First-principles data

With HSE06 on r2SCAN geometries, we obtain for an extra Ni atom in amorphous La2O3 (charge +3, Fermi level at mid-gap, mean over cells' lowest sites) (remark: not checked against measurements; a learned potential made the glass; the glass settled further in some cells) a solution energy relative to an isolated Ni atom of -2.23 eV. With r2SCAN meta-GGA, we obtain for a regular Si-Si bond with 2 added H atoms near the SiO₂/Si₀.₇₅Ge₀.₂₅(001) interface, Si₀.₇₅Ge₀.₂₅ strained to Si (located in Si₀.₇₅Ge₀.₂₅, interface 1 at a distance of 1.6 Å) (remark: one site in one model; the defect moves or rebonds away from this site; not checked against measurements) an EB (positive = exothermic binding) from 2 atomic H, same charge +2 on both sides of the reaction of 4.47 eV. With harmonic transition-state theory on rev-vdW-DF2, we obtain for the reaction MoF5* → MoF4* + F* on Mo(110) precovered with 10.7 NH per nm² (1.12 nm² cell) (remark: this method missed its lab check on clean surfaces' barriers; the barrier may be too high, as the path starts above the reactants' lowest state; the saddle has no imaginary mode on a rigid slab; the layer rearranges into a higher form than its reference, and a lower one may exist; may be too fast, as any rise to the separated fragments isn't counted) a log10 of the reactive sticking coefficient at 300 °C, neglecting site blocking by the layer of 0.0. Calculations on the complex formed by zirconium-site lanthanum and hafnium-site yttrium (La_Zr–Y_Hf) in HfZrO₄ [Pc, monoclinic] (polar orthorhombic phase, Hf and Zr in alternate (001) planes, charge -1, spin 1/2, about C1 symmetry, nucleus: Hf with 7 O at 2.02 to 2.27 Å, 4.01 Å from the atom with the most spin) with HSE06 hybrid DFT (remark: this charge is never the stable one; the isotropic part lacks core polarization) yield a principal component of A(¹⁷⁷Hf) with the smallest absolute value of 7.72 MHz, a ¹⁷⁷Hf HFC principal value Aii (second largest in magnitude) of 7.93 MHz and a principal component of A(¹⁷⁷Hf) with the largest absolute value of 22.3 MHz. Calculations on the elementary step cyclo[CCCH₂CH₂CCH(O)CH₂CH₂]* → cyclo[CCCH₂CH₂CH(O)CCH₂CH]* + H* on the Ir(100) surface with rev-vdW-DF2 (remark: this method missed its lab check) yield a forward activation barrier from the adsorbed reactant of 0.68 eV. Calculations on a C atom (in C8H19N2Si; bonded to 3 H and C; one of 6 alike) of reacted SiH2(NHtBu)2 (split into C8H19N2Si (on N and Si), H (on Si) and 2 × H (on N)) on clean β-Si₃N₄(0001) slab (θ = 0.67 nm⁻²) with r2SCAN ΔSCF on r2SCAN+rVV10 geometries (remark: its lab check passed, but had no case like this; the surface is metastable, as it has a lower form; other products may be lower) yield a BE(C 1s) relative to E_vac of the surface prior to adsorption (single-line experimental calibration) of 289.82 eV. With r2SCAN on r2SCAN+rVV10 geometries, we obtain for reacted HBr (split into Br (with no bond to the surface) and H (on O)) on AlN(10-10), with one OH on each top Al and one H on each top N (coverage 1.08 per nm²) (remark: the surface is metastable, as it has a lower form; other products may be lower) a vacuum-level shift upon adsorption (vs. the adsorbate-free surface) of 0.81 eV. With harmonic transition-state theory on RPBE//rev-vdW-DF2, we obtain for the reaction Al(dmap)* → Al* + dmap* on Al/Cu-terminated θ-CuAl2(101) (dmap: 1-dimethylamino-2-propoxide) (remark: the saddle has no imaginary mode on a rigid slab) a decadic logarithm of the forward rate coefficient in s⁻¹ at 200 °C of 3.5, a decadic logarithm of the forward rate coefficient in s⁻¹ at 300 °C of 5.2, a decadic logarithm of the forward rate coefficient in s⁻¹ at 400 °C of 6.4 and a log10 kb (s⁻¹ per site, unit coverages) at 300 °C of 10.1. Calculations on the reaction Si(SiH3)4(g) → Si(SiH3)3* + SiH3* (dissociative adsorption) at two bonded surface atoms (bare Ge and bare Ge) on otherwise hydrogen-covered germanium (110) surface (lateral cell area of 1.36 nm²) with r2SCAN+rVV10 yield a TS bond distance Si-Ge, shorter of the two bonds formed in the reaction of 2.47 Å, a TS bond distance Si-Ge, longer of the two bonds formed in the reaction of 2.76 Å, a d(Si–Si) at the TS (bond cleaved) of 2.60 Å and a minimum possible magnitude of the imaginary frequency at the saddle point of 372 cm⁻¹. With HISS, we obtain for H_i defect in amorphous In-La oxide, cation ratio In:La = 5:1 (site-averaged value) (remark: a learned potential made the glass; not checked against measurements; some of its traps are shallow in r2SCAN, and may ionise in a larger cell) a trap depth Ec − Et (+/−) of -0.39 eV and an EC − ε(+1/-1) after any downhill hop in each charge state of -0.39 eV. With rev-vdW-DF2//r2SCAN+rVV10, we obtain for the reaction Hf(OH)2* + F* + H2O(g) → Hf(OH)3* + HF(g) at a top Hf atom (originally bonded to 6 F) on (100) HfF₄ (A = 1.52 nm² per surface cell) (remark: not checked against measurements) an energy of reaction for ligand uptake of 0.31 eV. With rev-vdW-DF2, we obtain for the band of the O-H stretch of hydrogen-bonded OH bonded to Ga and In (the higher in wavenumber of 2 such; one mode per cell) at the reacting site after the step O-H* + MoO2Cl2 → O-MoO2Cl* + HCl on InGaZnO₄ (amorphous, surface OH: 6.9 nm⁻²) (A_cell = 1.2 nm²) (remark: such values missed their lab check in r2SCAN+rVV10; one small patch, and a learned potential made the glass; the product may have lower forms) a harmonic vibrational frequency of 3266 cm⁻¹. Calculations on a single Ge adatom on 1L-MoSe₂ with r2SCAN+rVV10 (remark: not checked against measurements; functionals disagree on its spin) yield an adatom adsorption energy, E_ads = E(slab+atom) − E(slab) − E(atom) of -1.239 eV. Calculations on an ordered monolayer of the amine C6H7N (R-NH2 → RNH2*, R = phenyl) on pristine (110) surface of rutile TiO₂ (3.49 × 10¹⁴ molecules/cm², 2 per cell) with BEEF-vdW on rev-vdW-DF2 geometries (remark: not checked against measurements; sensitive to the slab's thickness) yield a per-molecule reaction energy ΔEr (from the uncoated surface and gaseous reactant, ΔEr < 0 favorable) of -0.99 eV. Calculations on a substitutional tungsten impurity (W_C) in cubic diamond (C) (charge 0, spin 1, about Td symmetry, nucleus: C with 4 C at 1.50 to 1.56 Å, 2.59 Å from the atom with the most spin, mean of 12 alike) with r2SCAN on HSE06 geometries (remark: in a test radical the isotropic part was over 25% off the all-electron value) yield a ¹³C isotropic hyperfine parameter a_iso of 27.1 MHz and a dipolar ¹³C hyperfine coupling constant T (A∥ = a_iso + 2T) of 1.70 MHz. With HSE06 on r2SCAN geometries, we obtain for a Ga atom (bonded to 4 O; 3.78 Å from the defect) at an O vacancy holding one H (charge -1; as H on metal; the missing O was bonded to 1 In, 2 Ga and 1 Zn; nearest metals Zn at 2.1 Å, In at 2.2 Å, Ga at 2.2 Å, Ga at 2.8 Å and Zn at 3.1 Å) in amorphous oxide with a metal composition of In:Ga:Zn = 1:4:1 (remark: such values missed their lab check; a learned potential made the glass; it may ionize in a larger cell; metals trap two of the electrons, and in HSE06 such forms are almost never as stable as charge +1) a gallium-71 quadrupolar coupling C_Q of -5.1 MHz. With DD-r2SCAN + one-dimensional multiphonon theory with HSE06 coupling, we obtain for the hydrogen interstitial (Hᵢ) in Cu₂O [Pn3̄m, cubic] (total spin moment of 0 μB in the +1 charge state and 1 μB in the 0 charge state, with a metastable structure in the 0 charge state) (remark: one vibration describes it poorly; such values missed their lab check badly, and real capture can be far faster) a direct MPE hole capture cross section at 300 K (initial charge 0) of 3.6e-23 cm². Calculations on the band of the O-H stretch of OH bonded to Hf and Zr (one mode per cell) at the reacting site after the step Zr-O-H* + HfCl4 → Zr-O-HfCl3* + HCl (earlier: ZrCl4 binds at O-H and loses Cl as HCl, then H2O replaces the grafted group's Cl with OH, releasing HCl (three times)) on hydroxylated α-cristobalite SiO₂(101) (single silanols, 4.9 OH/nm²) (A_cell = 1.6 nm²) with DFT (PBEsol) (remark: such values missed their lab check in r2SCAN+rVV10; the product may have lower forms) yield a harmonic vibrational frequency of 3686 cm⁻¹. With HSE06 on r2SCAN geometries, we obtain for a Ga atom (bonded to 5 O; to 4 O without the defect; 3.98 Å from the defect) at an O vacancy (charge 0; the missing O was bonded to 3 Ga; nearest metals Ga at 1.4 Å, Ga at 1.6 Å, Ga at 2.3 Å, In at 3.2 Å and In at 3.7 Å) in indium gallium oxide (amorphous, 1 In per 2 Ga) (remark: such values missed their lab check; a learned potential made the glass; includes a lasting rearrangement of the glass; the sign means little, as η is near 1) a gallium-71 quadrupolar coupling C_Q of 19.5 MHz. With r2SCAN meta-GGA, we obtain for an O atom (bonded to 3 Ga; 2.89 Å from the defect) at an O vacancy holding one H (charge -1; as H on metal; the missing O was bonded to 3 Ga; nearest metals Ga at 1.9 Å, Ga at 1.9 Å, Ga at 2.0 Å, Ga at 2.6 Å and Ga at 3.2 Å) in amorphous-phase Ga₂O₃ (remark: such values missed their lab check; a learned potential made the glass; metals trap two of the electrons) a ¹⁷O C_Q of 4.56 MHz and a quadrupolar asymmetry of 0.51. With HSE06 on r2SCAN geometries, we obtain for an In atom (bonded to 6 O; 3.90 Å from the defect) at interstitial H (charge +1; as a hydroxyl; nearest metals Zn at 2.3 Å, Zn at 2.3 Å, Zn at 2.6 Å, In at 2.6 Å and In at 2.8 Å) in indium zinc oxide (amorphous, 1 In per 1 Zn) (remark: such values missed their lab check, which had only other elements; a learned potential made the glass) a QCC C_Q for In-115 of -123 MHz. With HSE06+D3(BJ), we obtain for an O vacancy near the a-Al₂O₃/monolayer-MoS₂ interface (layer: amorphous Al₂O₃, distance from interface 1: 3.7 Å, bonded atoms: 3 Al) (remark: one site in one model; one charge is only metastable; not converged with the cell's size; this method missed its lab check; includes rebonding) a Franck–Condon level for the 0 → +1 charge change, measured up from the VBM of monolayer MoS₂ of 0.51 eV, a Franck-Condon shift in the final state of the 0 → +1 charge transition of 1.99 eV and a ΔQ (+1/0) of 8.8 amu^½ Å. With LC-ωPBE, we obtain for a dangling bond of Si3≡Si• type near the Si(001)/SiO₂ interface (model 3) (0.8 Å into the Si from interface 2, total charge 0, reaction: Si• + H2O → Si-OH + H) (remark: one path at one site in one model; the bonds that change differ from those named; the released atom ends up bonded, not free; the reactants have a lower arrangement; not checked against measurements) an IS energy referenced to the separated reactants, neutral dangling bond and gas-phase H₂O of 0.37 eV. Calculations on interstitial Cl in TiAl [P4/mmm] (most stable site, Cl next to 1 Al and 4 Ti, host Al displaced off the lattice sites) with r2SCAN meta-GGA (remark: run without spin, though r2SCAN would give the crystal moments) yield a d_min(Cl-Al) of 2.14 Å, a d_min(Cl-Ti) of 2.32 Å and an off-centre distance of chlorine from the closest ideal aluminum site (vacated) of 1.32 Å. With HSE06 hybrid DFT, we obtain for C on Si's site near the interface of Al2O3 on 4H-SiC(0001) (1.0 Å into the 4H-SiC from interface 1, the Si face, (0001), of 4H-SiC against Al2O3, at a site bonded to 3 C + 1 O) (remark: one site in one model) a M_tot (spin) for charge state +1 of 1 μ_B, a C–O bond length, the shortest bond of the C atom, in charge state +1 of 1.286 Å, a Q(C) from IAO analysis, charge state +1 of 0.40 e and a Hirshfeld spin moment of the C atom carrying the most spin, charge state +1 of 0.56 μ_B. With RPBE on r2SCAN+rVV10 geometries, we obtain for a shorted capacitor of polar (Pca21) Hf0.5Zr0.5O2 (111) between Pt(111) electrodes (6 cation planes thick, ordered alloy, fcc Pt strained to fit the film, abrupt single-domain model, polarization counted from cubic fluorite, with 1 O removed for each outermost cation at its top interface, at the bottom electrode) (remark: the same calculation in r2SCAN+rVV10 missed its lab check; an electrode reconstructed; includes any change in the interface's bonding) a switching-induced shift of the electron injection barrier (P away from minus toward the electrode) of -0.18 eV. Calculations on the aqueous cleavage of the Hf-O bond of Hf(OSiH₃)₂(OH)-OSiH₃ (a cluster model of a silicate of Hf) by water (hydrolysis in pure H₂O, 3 explicit waters in addition to the reactants) with LC-ωPBE-D3(BJ)/SMD//B3LYP-D4 (remark: this method missed its lab check; includes the metal's uptake of water; the metal may hold too few waters; forms with a further bridge, which can be much lower, were left out) yield a G(reactant complex) − G(separated reactants) at 25 °C of -42.1 kJ mol⁻¹, a G(TS) − ΣG(isolated reactants) for Hf–O bond cleavage at 25 °C of 14.0 kJ mol⁻¹ and a Gibbs energy ΔG of the post-reactive complex relative to the reactants at infinite separation (25 °C) of -19.3 kJ mol⁻¹. Calculations on an O atom (bonded to 4 In; 3.40 Å from the defect) at interstitial H (charge +1; as a hydroxyl; nearest metals In at 2.3 Å, In at 2.5 Å, In at 2.8 Å, In at 2.8 Å and In at 2.8 Å) in indium gallium oxide (amorphous, 2 In per 1 Ga) with r2SCAN meta-GGA (remark: such values missed their lab check; a learned potential made the glass) yield a ¹⁷O C_Q of -1.36 MHz and a quadrupolar asymmetry of 0.39. Calculations on the ligand transfer F* + TiBr4 → Br* + TiFBr3, which hands Br to a top La atom (originally bonded to 9 F) on (0001) LaF₃ (A = 1.33 nm² per surface cell) with HSE06-D3(BJ)//r2SCAN+rVV10 (remark: r2SCAN+rVV10 missed its lab check on barriers; a higher saddle may lie on the way; other bonds change too; the saddle may be that of another motion) yield an intrinsic activation energy (relative to the adsorbed reactant) of 0.30 eV, a ΔETS (relative to the separated reactants) of -1.23 eV, an activation energy of the reverse reaction, measured from the adsorbed products of 0.71 eV and an overall activation energy with desorption included, taken as the largest climb from any state to a later one of 1.48 eV. With r2SCAN on HSE06 geometries, we obtain for the complex formed by tin-site aluminum and tin-site niobium (Al_Sn–Nb_Sn) in rutile SnO₂ (charge +1, spin 1/2, about Cs symmetry, nucleus: Nb with 6 O at 1.89 to 2.08 Å, part of the defect, 4.69 Å from the atom with the most spin) a N↑ − N↓ in the atom's Voronoi cell of -0.001 electrons. With ωB97M-V/SMD//B3LYP-D4 with no outer waters, we obtain for [Cu(C₅H₁₀NO₂S)(H₂O)₃]⁺ in aqueous solution (octahedral, doublet, ligand bound by 1 amine N, 1 carboxyl O and 1 thioether S; ligand, in any protonation state: L-methioninate) a Wiberg bond index (WBI) for Cu–N(amine) of 0.27, a Cu–O(carboxyl) Wiberg bond index of 0.22, a Wiberg bond order from Cu to the ligand's thioether S of 0.11, a lowest Cu–H2O bond order (Wiberg) of 0.06 and a largest Cu–water Wiberg bond order of 0.16. With r2SCAN ΔSCF on r2SCAN+rVV10 geometries, we obtain for a Co atom (in C11H10Co2O5; bonded to 5 C, and to 2 Co of the surface) of the adsorbed product of the step CCTBA → CO* + C11H10Co2O5* (CCTBA dissociates at its Co-C bond) on bare Co(0001) (coverage 1.19 per nm²) (remark: not checked against measurements; the product may have lower forms; less sure for a transition metal in a compound) a core-level Co 2p3/2 binding-energy shift (relative to Co bonded to 5 C and Co in gaseous CCTBA, after adding the adsorbate-free surface's work function) of -2.77 eV, an initial-state part of the Co 2p3/2 shift (relative to Co bonded to 5 C and Co in gaseous CCTBA, after adding the adsorbate-free surface's work function) of -0.41 eV and a final-state (screening) part of the Co 2p3/2 shift (relative to Co bonded to 5 C and Co in gaseous CCTBA, after adding the adsorbate-free surface's work function) of -2.36 eV.